Calculated properties

With LDA, we obtain for tetragonal MnCl2 (P4/nbm) (remark: doubtful) a hole mass (harmonic mean over directions) of 3.400 m_e.
With PBE+U, we obtain for ZnCo2Cr2O8 (P21) a formation energy of -1.58 eV per atom.